DFT results

1. monoclinic ZrO2 (P21/c), Sc on Zr's site next to Sc on Zr's site, in its lowest form at each charge: HSE06 (remark: the pair may not be bound; not checked against measurements) lowest of the three principal elastic dipole components, charge -2, Fermi level pinned to the VBM (positive = lattice dilation) -4.6 eV, intermediate principal value of the elastic dipole tensor (positive = expansive) for charge state -2, Fermi level at the VBM -2.1 eV, elastic dipole tensor, max. principal value (q = -2, E<sub>F</sub> at VBM, > 0 for expansion) 5.7 eV
2. reaction Ru(CH2CHCHCH2)(PhEt)(g) + 13 O2(g) → Ru(s) + 12 CO2(g) + 6 H2(g) + 2 H2O(g), PhEt: ethylbenzene: rev-vdW-DF2 (remark: this method missed its lab check, putting depositions too far uphill) ΔE<sub>rxn</sub> (electronic) -52.34 eV, Gibbs free energy change at 200 °C for gaseous reactants and products each at 1 bar -56.29 eV, Gibbs free energy change at 300 °C for gaseous reactants and products each at 1 bar -56.97 eV, Gibbs free energy change at 400 °C for gaseous reactants and products each at 1 bar -57.66 eV
3. ceria (CeO<sub>2</sub>), oxygen vacancy (VO), net spin moment: 1 μB for charge +1, 2 μB for charge 0: r²SCAN (remark: a real capture probably passes through an excited state; such barriers missed their lab check, and real ones can be far lower) ΔE<sub>b</sub> for electron capture, q = +1 (classical, from potential energy curves along the configuration coordinate) 0.04 eV, Marcus-theory energy barrier to electron capture, initial charge +1 0.04 eV
4. wurtzite ZnO(10-10), initially bare, with O replaced by 2 F at 0.7 per nm², recoil ejection of Zn from the surface, kick along the outward normal to the Zn atom, which has 2 Zn-O and 2 Zn-F bonds to the surface and lies 1.36 Å below the highest atom, 1.34 nm² cell at 0 K, one trajectory after a recoil of 9.324 eV, the departing fragment being the kicked atoms with any ligands that hung on them, less any that have broken away: r²SCAN molecular dynamics E<sub>kin</sub>,n of the outgoing fragment at 10.09 fs 7.68 eV, E<sub>kin</sub>,n of the outgoing fragment at 22.37 fs 5.00 eV, E<sub>kin</sub>,n of the outgoing fragment at 37.25 fs 3.34 eV, E<sub>kin</sub>,n of the outgoing fragment at 54.99 fs 2.33 eV, E<sub>kin</sub>,n of the outgoing fragment at 72.99 fs 1.87 eV, E<sub>kin</sub>,n of the outgoing fragment at 96.99 fs 1.85 eV
5. Ag substituting for Cu at the Σ5 (310)[001] symmetric tilt grain boundary in fcc Cu, one Ag atom per 0.20 nm² of boundary, pulled along its normal at 0 K with the lateral lattice held, 40-site bicrystal 3.6 Å across at its narrowest with boundaries 12 Å apart: RPBE (remark: not checked against measurements; too small to tell from the scatter between runs) ideal tensile strength change Δσ<sub>max</sub>/σ<sub>max</sub>(clean GB) -1.1 %
6. Y-doped layered hexagonal ZnO with charge-compensating cation vacancies (Y on 8.33%, vacancies on 4.17% of cation sites), layers held flat, fully relaxed Zn<sub>42</sub>Y<sub>4</sub>O<sub>48</sub> supercell, one special quasi-random structure: r²SCAN (remark: not checked against measurements) energy referenced to the wurtzite polymorph 117.2 meV per formula unit
7. m-phase Hf<sub>0.5</sub>Zr<sub>0.5</sub>O<sub>2</sub> (P21/c), uncompensated V_O site fraction 3.12%, epitaxially strained to the (001) plane of the polar phase at -2% biaxial strain, in its own lowest-energy orientation, single Hf<sub>16</sub>Zr<sub>16</sub>O<sub>62</sub> SQS: r²SCAN+rVV10 (remark: not checked against measurements) minimum pseudocubic lattice parameter 4.940 angstrom, middle pseudocubic lattice parameter 5.142 angstrom, length of the longest pseudocubic cell edge 5.324 angstrom
8. (Zn, Hf) co-doped layered hexagonal AlN with 16.7% Zn and 16.7% Hf on the cation sites, layers held flat, epitaxially strained to the (0001) plane of the wurtzite phase at -2% biaxial strain, single Al<sub>32</sub>Zn<sub>8</sub>Hf<sub>8</sub>N<sub>48</sub> SQS: LDA (remark: not checked against measurements) a-axis lattice parameter 3.129 angstrom, lattice parameter c 4.695 angstrom